DFT results

Crystal & System & Method & Remark & Result \\
\hline
As substituting for Si at the tetragonal MoSi2(110)/Ti-terminated TiN(111) coincidence interface & area per solute 0.71 nm², supercell with 4:9 surface cells, rotation angle 0.1°, in-plane strains in TiN of 0.9% and 0.6% & DFT-r2SCAN & not checked against measurements; an idealized interface, with no sites tried inside the TiN & lowest segregation energy, referenced to a substitutional site in bulk MoSi2 (negative values favour segregation) -0.46 eV \\
elementary step HCl* + O* → OH* + Cl* on Al3Ta(110) with Al termination & - & rev-vdW-DF2 & this method missed its lab check; no saddle, as the path falls straight to the products; the top lies below the separated reactants or products & activation energy along the proposed path, from separately adsorbed reactants -0.20 eV \\